Pb2Sb2O7 (space group C2/m, #12), on the lattice of Ca2Sb2O7 by r2SCAN (remark: without LO-TO splitting) -> highest Γ-point phonon frequency 892 cm-1
ordered Ga0.2Al0.8Sb (space group R3m, #160) by PBEsol (remark: without LO-TO splitting) -> highest Γ-point phonon frequency 325 cm-1
MgIrGa (space group I4mm, #107), +1% biaxial strain in the (001) plane by HSE06 -> calculated energy band gap 0.00 eV
ZnAl2O4 spinel (space group Fd-3m, #227), -1% biaxial strain in the (110) plane by r2SCAN -> E(ε) − E(0) 2.540 meV atom⁻¹, average of the two in-plane principal stresses (tension taken as positive) -4.353 GPa